Relaxed structures from a DFT study of In on Cd's site at the Te core of the 30° Shockley partial in CdTe (F-43m)

They can include metastable forms and reference structures, such as a clean host or a free molecule. Learned potentials proposed many of the starting structures, and made any amorphous part.

The defect in the dipole's cell (Cd287InTe288, charge +1), relaxed in r2SCAN:
576
Lattice="24.8616 -22.7179 1.0841 23.4425 22.7179 -1.3517 0 0 18.5481" pbc="T T T"
Cd 33.178 11.868 -0.665
Te 30.519 10.886 -0.552
Cd 17.084 11.753 -0.553
Te 17.119 14.615 -0.551
Te 19.81 7.055 -0.49
Te 27.886 7.086 -0.456
Cd 30.542 8.06 -0.53
Te 22.475 10.843 -0.489
Cd 25.151 11.799 -0.489
Te 25.17 14.639 -0.464
Cd 19.811 15.551 -0.473
Cd 27.846 15.607 -0.505
Cd 27.958 4.255 -0.359
Cd 22.488 7.999 -0.449
Te 19.876 18.403 -0.391
Te 27.894 18.443 -0.421
Cd 22.571 19.37 -0.372
Te 30.877 -0.51 -0.13
Cd 25.522 0.468 -0.137
Cd 33.486 0.516 -0.133
Cd 17.461 0.369 -0.038
Te 20.364 -4.254 0.136
Cd 23.025 -3.314 0.065
Cd 31.105 -3.35 0.108
Te 36.62 -4.212 0.204
Cd 36.599 -7.098 0.323
Te 17.771 -8.04 0.354
Cd 15.05 -3.247 0.355
Cd 12.412 -7.075 0.616
Cd 39.329 -3.385 0.608
Te 9.738 -8.033 0.734
Te 12.4 -4.269 0.706
Cd 7.128 -3.291 0.858
Te 39.592 -0.507 0.909
Te 47.587 -0.503 0.855
Cd 44.94 0.467 0.917
Te 7.27 -0.455 0.957
Cd 4.621 0.496 1.074
Te 4.873 3.328 1.321
Cd 7.584 4.257 1.343
Cd 39.951 4.379 1.324
Te 7.655 7.105 1.433
Te 39.927 7.181 1.408
Cd 10.374 7.969 1.543
Cd 37.233 0.759 1.563
Te 13.129 3.168 1.617
Te 37.25 3.514 1.636
Cd 34.537 8.131 1.627
Te 34.532 10.942 1.644
Cd 13.067 11.784 1.64
Te 15.764 7.039 1.737
Cd 15.783 4.181 1.792
Te 31.9 7.116 1.785
Cd 18.447 7.979 1.823
Te 18.442 10.834 1.773
Te 26.502 10.863 1.828
Cd 21.125 11.776 1.828
Cd 29.171 11.828 1.772
Te 21.153 14.624 1.846
Te 29.178 14.659 1.806
Te 21.268 3.299 1.939
Cd 31.936 4.295 1.868
Te 23.857 7.078 1.875
Cd 26.527 8.028 1.861
Cd 23.836 15.58 1.858
Te 23.894 18.422 1.94
Cd 26.577 19.401 1.907
Cd 13.638 0.304 2.018
Te 29.311 3.292 1.966
Cd 23.935 4.24 1.971
Te 26.875 -0.491 2.192
Te 34.869 -0.502 2.198
Cd 21.517 0.473 2.178
Cd 29.524 0.467 2.174
Te 18.878 -0.49 2.27
Cd 24.397 -18.445 2.441
Te 24.386 -4.257 2.388
Te 32.497 -4.268 2.441
Cd 27.055 -3.325 2.376
Te 21.713 -19.423 2.514
Te 24.47 -15.61 2.528
Cd 27.154 -14.657 2.5
Te 27.176 -11.815 2.524
Cd 29.862 -10.884 2.539
Te 21.786 -8.03 2.547
Te 29.852 -8.035 2.495
Cd 24.458 -7.092 2.487
Cd 32.54 -7.13 2.549
Cd 35.186 -3.372 2.486
Cd 19.015 -3.315 2.461
Cd 19.174 -14.619 2.624
Te 35.247 -11.881 2.615
Cd 21.824 -10.858 2.57
Te 16.374 -4.286 2.634
Te 19.147 -11.801 2.67
Te 37.945 -8.06 2.654
Cd 16.422 -7.1 2.677
Cd 13.771 -10.849 2.849
Cd 40.642 -7.16 2.849
Te 13.752 -8.035 2.914
Te 40.697 -4.293 2.924
Cd 43.411 -3.37 3.014
Cd 8.406 -7.085 3.062
Cd 11.109 -3.278 3.06
Te 8.435 -4.263 3.154
Te 43.592 -0.52 3.225
Cd 40.982 0.514 3.234
Te 11.195 -0.471 3.308
Cd 8.583 0.542 3.278
Te 3.281 -0.475 3.385
Cd 0.628 0.478 3.444
Te 41.182 3.318 3.626
Te 8.951 3.348 3.66
Cd 38.588 8.122 3.74
Cd 11.718 4.185 3.857
Te 11.703 7.046 3.889
Te 35.901 7.216 3.937
Cd 35.855 4.42 3.968
Te 14.408 10.83 3.973
Cd 33.178 11.87 3.972
Te 17.216 3.282 4.146
Cd 14.398 7.96 4.05
Cd 30.542 8.06 4.106
Te 22.478 10.85 4.15
Te 30.519 10.886 4.085
Cd 17.092 11.766 4.088
Cd 25.155 11.802 4.149
Te 17.124 14.625 4.088
Cd 27.847 15.61 4.131
Te 33.286 3.321 4.194
Cd 19.887 4.226 4.246
Te 19.818 7.07 4.154
Te 27.886 7.087 4.18
Cd 22.496 8.008 4.191
Te 25.171 14.641 4.173
Cd 19.816 15.557 4.166
Te 19.879 18.408 4.247
Te 27.893 18.444 4.214
Te 25.305 3.297 4.3
Cd 27.958 4.256 4.277
Cd 22.575 19.373 4.266
Te 14.914 -0.505 4.518
Te 22.875 -0.482 4.506
Te 30.875 -0.509 4.509
Cd 25.526 0.469 4.5
Cd 33.485 0.516 4.505
Cd 17.537 0.476 4.59
Cd 28.405 -18.443 4.729
Te 28.424 -4.263 4.705
Cd 23.03 -3.312 4.701
Cd 31.102 -3.348 4.745
Te 25.712 -19.406 4.752
Cd 20.426 -18.436 4.84
Te 28.491 -15.601 4.812
Cd 31.188 -14.671 4.841
Cd 25.833 -10.873 4.842
Te 25.809 -8.034 4.808
Cd 28.487 -7.106 4.807
Te 20.373 -4.263 4.777
Te 36.621 -4.214 4.839
Te 20.47 -15.608 4.934
Cd 23.15 -14.649 4.852
Te 23.154 -11.816 4.886
Te 31.214 -11.82 4.857
Cd 33.915 -10.923 4.933
Te 33.917 -8.054 4.874
Cd 20.437 -7.089 4.869
Cd 17.803 -10.862 4.996
Te 17.772 -8.044 4.989
Cd 36.598 -7.099 4.956
Cd 15.031 -3.289 4.95
Te 15.12 -11.784 5.155
Cd 39.33 -3.386 5.244
Cd 12.417 -7.09 5.253
Te 9.736 -8.031 5.372
Te 12.398 -4.281 5.358
Cd 7.129 -3.291 5.482
Te 39.593 -0.507 5.545
Te 47.592 -0.5 5.489
Te 7.249 -0.455 5.589
Cd 44.944 0.467 5.552
Cd 4.608 0.503 5.716
Cd 12.489 0.308 5.818
Te 4.879 3.333 5.958
Cd 7.599 4.258 5.985
Cd 39.952 4.379 5.96
Te 39.928 7.181 6.044
Te 7.658 7.107 6.08
Cd 37.233 0.759 6.199
Te 13.036 3.169 6.17
Cd 10.376 7.968 6.225
Te 37.251 3.514 6.273
Cd 34.535 8.132 6.265
Te 34.532 10.943 6.281
Cd 13.064 11.795 6.278
Cd 15.747 4.082 6.435
Te 15.74 6.973 6.374
Te 31.899 7.117 6.423
Te 18.434 10.814 6.411
Cd 29.172 11.828 6.408
Te 29.176 14.658 6.442
Cd 31.934 4.295 6.505
Te 23.863 7.079 6.513
Cd 18.412 7.954 6.46
Cd 26.532 8.029 6.498
Te 26.503 10.864 6.465
Cd 21.116 11.766 6.466
Te 21.15 14.616 6.484
Cd 23.833 15.577 6.496
Cd 26.579 19.397 6.543
Te 21.276 3.299 6.579
Te 29.309 3.292 6.604
Cd 23.94 4.242 6.609
Te 23.895 18.42 6.579
Te 26.87 -0.49 6.833
Te 34.871 -0.503 6.835
Cd 21.529 0.471 6.813
Cd 29.519 0.467 6.813
Te 18.89 -0.481 6.898
Te 24.385 -4.256 7.027
Cd 27.054 -3.324 7.014
Te 21.712 -19.423 7.149
Cd 24.396 -18.446 7.075
Cd 27.156 -14.657 7.131
Te 29.853 -8.036 7.129
Cd 24.457 -7.091 7.125
Te 32.498 -4.268 7.076
Cd 35.187 -3.373 7.122
Cd 18.999 -3.31 7.078
Te 24.471 -15.61 7.162
Te 27.177 -11.816 7.158
Cd 21.824 -10.857 7.209
Cd 29.863 -10.884 7.17
Te 21.785 -8.028 7.189
Cd 32.541 -7.13 7.179
Cd 19.175 -14.617 7.262
Te 35.247 -11.879 7.266
Te 19.147 -11.799 7.308
Te 37.944 -8.052 7.292
Cd 16.423 -7.089 7.305
Te 16.363 -4.28 7.263
Cd 13.77 -10.847 7.487
Cd 40.642 -7.156 7.487
Te 13.755 -8.034 7.557
Te 40.697 -4.289 7.562
Cd 8.402 -7.082 7.698
Cd 43.411 -3.367 7.651
Cd 11.077 -3.216 7.666
Te 8.425 -4.262 7.788
Te 43.593 -0.518 7.86
Cd 8.643 0.437 7.898
Cd 40.982 0.515 7.87
Te 3.275 -0.477 8.026
Cd 0.623 0.479 8.083
Te 11.234 -0.481 8.155
Te 8.921 3.287 8.302
Te 41.183 3.318 8.263
Cd 38.589 8.119 8.376
Cd 11.682 4.059 8.482
Te 11.708 6.961 8.54
Cd 35.855 4.42 8.605
Te 35.902 7.216 8.573
Te 14.401 10.82 8.605
Cd 33.178 11.869 8.608
Cd 14.38 7.95 8.665
Cd 30.541 8.06 8.745
Te 30.518 10.886 8.723
Cd 17.087 11.759 8.72
Te 17.121 14.621 8.724
Te 17.203 3.23 8.784
Te 33.286 3.32 8.831
Te 19.814 7.058 8.783
Te 27.886 7.086 8.82
Cd 22.491 8.001 8.825
Te 22.477 10.845 8.786
Cd 25.154 11.8 8.785
Te 25.171 14.64 8.811
Cd 19.813 15.555 8.801
Cd 27.847 15.609 8.767
Te 25.304 3.296 8.939
Cd 19.859 4.21 8.871
Cd 27.957 4.255 8.916
Te 19.877 18.406 8.884
Te 27.895 18.445 8.854
Cd 22.571 19.372 8.902
Te 14.883 -0.571 8.956
Te 30.877 -0.511 9.144
Cd 25.516 0.467 9.142
Cd 33.486 0.516 9.141
Te 22.862 -0.481 9.155
Cd 17.463 0.384 9.219
Te 28.426 -4.265 9.341
Cd 23.022 -3.312 9.338
Te 25.708 -19.406 9.388
Cd 28.4 -18.442 9.358
Te 28.484 -15.6 9.449
Te 25.812 -8.036 9.444
Cd 28.49 -7.109 9.443
Te 20.36 -4.252 9.407
Cd 31.105 -3.351 9.381
Cd 20.427 -18.437 9.477
Cd 23.153 -14.652 9.487
Cd 31.177 -14.661 9.473
Te 23.157 -11.818 9.521
Te 31.211 -11.812 9.494
Cd 25.836 -10.875 9.478
Te 33.915 -8.039 9.512
Cd 20.433 -7.079 9.507
Te 36.621 -4.211 9.478
Te 20.472 -15.609 9.57
Cd 17.803 -10.855 9.633
Cd 33.908 -10.903 9.568
Te 17.768 -8.035 9.624
Cd 36.6 -7.096 9.597
Cd 15.053 -3.263 9.619
Te 15.123 -11.786 9.79
Cd 12.412 -7.075 9.89
Cd 39.33 -3.384 9.882
Te 9.737 -8.031 10.005
Te 12.4 -4.27 9.968
Cd 7.128 -3.285 10.118
Te 47.587 -0.501 10.127
Te 39.594 -0.506 10.183
Te 7.244 -0.449 10.24
Cd 44.94 0.468 10.19
Cd 4.599 0.5 10.357
Te 4.861 3.332 10.595
Cd 7.569 4.269 10.587
Cd 39.952 4.379 10.598
Te 7.649 7.114 10.71
Te 39.928 7.181 10.682
Cd 37.234 0.759 10.836
Cd 10.365 7.983 10.819
Te 13.114 3.204 10.86
Te 37.251 3.514 10.91
Cd 34.536 8.131 10.901
Te 34.532 10.942 10.918
Cd 13.068 11.785 10.915
Cd 15.783 4.185 11.037
Te 15.763 7.041 11.004
Te 18.442 10.833 11.047
Cd 29.172 11.833 11.045
Cd 31.935 4.295 11.142
Te 31.899 7.116 11.06
Cd 18.447 7.979 11.092
Cd 26.525 8.028 11.135
Te 26.503 10.864 11.103
Cd 21.125 11.775 11.101
Te 21.152 14.623 11.12
Te 29.182 14.665 11.079
Cd 23.835 15.579 11.132
Cd 13.554 0.354 11.176
Te 21.262 3.295 11.209
Te 29.31 3.292 11.241
Cd 23.931 4.237 11.244
Te 23.856 7.076 11.151
Te 23.892 18.422 11.215
Cd 26.574 19.399 11.178
Cd 29.523 0.466 11.447
Te 26.875 -0.493 11.466
Te 34.871 -0.502 11.472
Cd 21.5 0.469 11.459
Cd 27.056 -3.326 11.649
Te 18.852 -0.49 11.552
Cd 24.397 -18.445 11.714
Te 24.386 -4.259 11.659
Te 32.497 -4.269 11.716
Cd 19.025 -3.316 11.735
Te 21.713 -19.422 11.787
Te 24.47 -15.61 11.801
Cd 27.155 -14.657 11.771
Te 27.177 -11.815 11.797
Cd 21.825 -10.859 11.843
Cd 29.862 -10.884 11.811
Te 21.787 -8.031 11.819
Te 29.853 -8.036 11.769
Cd 24.46 -7.093 11.76
Cd 32.541 -7.131 11.824
Cd 35.186 -3.372 11.76
Cd 19.175 -14.619 11.896
Te 35.245 -11.87 11.894
Te 19.147 -11.801 11.942
Te 37.945 -8.059 11.93
Te 16.379 -4.288 11.908
Cd 16.427 -7.106 11.954
Cd 13.773 -10.858 12.121
Cd 40.642 -7.159 12.124
Te 13.757 -8.043 12.184
Te 40.697 -4.292 12.199
Cd 8.411 -7.076 12.329
Cd 43.411 -3.369 12.289
Cd 11.13 -3.305 12.319
Te 8.444 -4.248 12.422
Te 43.592 -0.519 12.499
Cd 40.982 0.514 12.508
Te 11.175 -0.439 12.596
Cd 8.514 0.562 12.558
Te 3.266 -0.476 12.667
Cd 0.614 0.48 12.722
Te 41.182 3.318 12.9
Te 8.917 3.356 12.928
Cd 38.589 8.119 13.014
Cd 11.668 4.192 13.073
Cd 35.856 4.42 13.242
Te 11.697 7.042 13.168
Te 35.902 7.215 13.21
Te 14.405 10.821 13.249
Cd 33.176 11.867 13.245
Cd 14.397 7.951 13.317
Te 17.207 3.278 13.408
Te 19.81 7.064 13.427
Cd 30.541 8.059 13.38
Te 22.475 10.846 13.424
Te 30.517 10.886 13.359
Cd 17.089 11.76 13.362
Cd 25.152 11.799 13.423
Te 17.121 14.62 13.362
Te 25.169 14.639 13.447
Cd 19.814 15.554 13.44
Cd 27.846 15.605 13.404
Te 33.286 3.321 13.468
Cd 19.891 4.221 13.518
Te 27.885 7.086 13.454
Cd 22.491 8.003 13.466
Te 19.877 18.405 13.522
Te 27.89 18.441 13.487
Cd 22.571 19.371 13.541
Te 25.303 3.296 13.573
Cd 27.956 4.255 13.551
Te 14.905 -0.547 13.73
Te 22.871 -0.485 13.779
Te 30.876 -0.509 13.782
Cd 25.523 0.468 13.772
Cd 33.486 0.516 13.779
Cd 17.555 0.495 13.889
Te 25.707 -19.405 14.028
Cd 28.399 -18.44 14.003
Te 20.379 -4.267 14.048
Te 28.425 -4.264 13.978
Cd 23.036 -3.315 13.975
Cd 31.103 -3.348 14.018
Cd 20.426 -18.436 14.114
Te 28.486 -15.599 14.089
Cd 23.151 -14.65 14.125
Cd 31.181 -14.667 14.116
Te 31.212 -11.818 14.134
Cd 25.834 -10.874 14.115
Te 25.81 -8.035 14.081
Cd 20.442 -7.095 14.143
Cd 28.488 -7.107 14.08
Te 36.62 -4.214 14.114
Te 20.47 -15.608 14.207
Te 23.154 -11.817 14.159
Cd 33.913 -10.921 14.214
Te 33.916 -8.053 14.151
Cd 36.597 -7.1 14.232
Cd 15.048 -3.359 14.244
Cd 17.805 -10.866 14.27
Te 17.775 -8.046 14.265
Te 15.122 -11.786 14.43
Cd 12.417 -7.123 14.521
Cd 39.329 -3.386 14.518
Te 9.731 -8.031 14.643
Te 12.402 -4.3 14.621
Cd 7.125 -3.305 14.751
Te 39.593 -0.507 14.82
Te 47.586 -0.502 14.768
Cd 44.939 0.467 14.828
Te 7.235 -0.464 14.872
In 12.545 0.328 15.031
Cd 4.59 0.505 14.994
Te 4.874 3.333 15.234
Cd 39.952 4.378 15.235
Cd 7.586 4.268 15.268
Te 39.928 7.18 15.319
Te 13.016 3.16 15.417
Te 7.652 7.111 15.358
Cd 37.234 0.759 15.473
Te 37.251 3.514 15.547
Cd 10.373 7.959 15.51
Cd 34.536 8.132 15.538
Te 15.724 6.951 15.65
Te 34.532 10.943 15.554
Cd 13.062 11.789 15.554
Cd 15.801 4.067 15.727
Te 31.899 7.117 15.696
Cd 18.402 7.938 15.736
Te 18.427 10.801 15.685
Te 26.502 10.863 15.739
Cd 21.109 11.757 15.74
Cd 29.171 11.827 15.683
Te 29.176 14.658 15.716
Cd 31.934 4.296 15.778
Te 23.86 7.076 15.787
Cd 26.529 8.027 15.772
Te 21.147 14.609 15.758
Cd 23.829 15.572 15.77
Cd 26.576 19.394 15.818
Te 21.273 3.296 15.853
Te 29.309 3.292 15.877
Cd 23.94 4.239 15.883
Te 23.893 18.416 15.852
Te 26.873 -0.491 16.103
Te 34.871 -0.503 16.109
Cd 21.529 0.469 16.085
Cd 29.521 0.467 16.085
Te 18.885 -0.488 16.18
Te 24.388 -4.258 16.302
Cd 27.057 -3.325 16.288
Te 21.711 -19.423 16.425
Cd 24.394 -18.445 16.352
Te 24.468 -15.609 16.438
Cd 27.152 -14.656 16.409
Te 27.175 -11.815 16.434
Cd 29.86 -10.883 16.447
Te 29.852 -8.035 16.404
Cd 24.46 -7.093 16.399
Te 32.497 -4.267 16.35
Cd 35.187 -3.373 16.397
Cd 19.015 -3.32 16.352
Cd 19.176 -14.62 16.535
Te 35.246 -11.888 16.544
Cd 21.826 -10.859 16.483
Te 21.787 -8.031 16.463
Cd 32.539 -7.128 16.455
Te 19.148 -11.802 16.582
Te 37.943 -8.058 16.567
Cd 16.429 -7.1 16.584
Te 16.376 -4.287 16.559
Cd 13.772 -10.851 16.761
Te 13.757 -8.036 16.832
Cd 40.64 -7.159 16.762
Te 40.695 -4.292 16.836
Cd 43.409 -3.369 16.926
Cd 11.089 -3.291 16.941
Cd 8.403 -7.088 16.977
Te 8.421 -4.263 17.063
Te 43.591 -0.52 17.137
Cd 40.981 0.514 17.145
Cd 8.622 0.458 17.163
Te 3.272 -0.481 17.305
Te 11.254 -0.5 17.334
Cd 0.62 0.479 17.361
Te 41.182 3.317 17.538
Te 8.927 3.286 17.577
Cd 38.589 8.12 17.651
Cd 11.691 4.015 17.827
Te 11.714 6.923 17.809
Te 35.902 7.216 17.847
Cd 35.855 4.421 17.878
Te 14.399 10.809 17.878
Cd 14.379 7.939 17.953
Te 17.207 3.222 18.079
Te 33.286 3.321 18.104
Te 14.87 -0.552 18.242
Te 25.305 3.296 18.213
Cd 19.866 4.208 18.151
Te 22.869 -0.482 18.421
Cd 28.401 -18.443 18.64
Te 28.426 -4.264 18.616
Te 25.708 -19.406 18.664
Te 28.482 -15.601 18.725
Te 25.811 -8.035 18.72
Cd 28.489 -7.108 18.718
Cd 20.426 -18.437 18.752
Te 20.47 -15.609 18.845
Cd 23.152 -14.651 18.764
Cd 31.172 -14.661 18.756
Te 23.155 -11.818 18.797
Te 31.209 -11.813 18.77
Cd 25.835 -10.874 18.754
Cd 33.907 -10.905 18.844
Te 33.914 -8.042 18.785
Cd 20.435 -7.081 18.781
Cd 17.804 -10.859 18.908
Te 15.122 -11.785 19.067
